DFT results

* SrCo3P2 (C2/m): r2SCAN meta-GGA magnetic moment per atom 0.40 Bohr magnetons per atom
* C$_{12}$H$_{25}$Cl$_{3}$CuN$_{4}$ (R3, no. 146): r2SCAN+rVV10 magnetic moment per atom 0.02 Bohr magnetons per atom
* W2(HPO4)3(PO4) (P1): r2SCAN+U magnetic moment per atom 0.12 Bohr magnetons per atom
* CrRh12Zn3 (P4/mmm): r2SCAN meta-GGA magnetic moment per atom 0.00 Bohr magnetons per atom
* ScGeMoO$_{6}$ (P4$_{2}$nm, no. 102): r2SCAN+U magnetic moment per atom 0.00 Bohr magnetons per atom
* AmGd3O14Zr4 (R-3m): r2SCAN meta-GGA magnetic moment per atom 0.68 Bohr magnetons per atom
* CsUSeS (R3m, no. 160): r2SCAN+rVV10 magnetic moment per atom 0.75 Bohr magnetons per atom
* Sc$_{3}$Co$_{2}$Sn$_{3}$ (Cmcm, no. 63): r2SCAN meta-GGA magnetic moment per atom 0.00 Bohr magnetons per atom